Task: estimate the r²SCAN result for Ca4Pd7Ge6 [I4/mmm].
Answer: cell volume per atom 19.2 Å³ per atom

Task: estimate the HSE06 result for AuZnAgI4 [I-4].
Answer: calculated E_g^dir 2.64 eV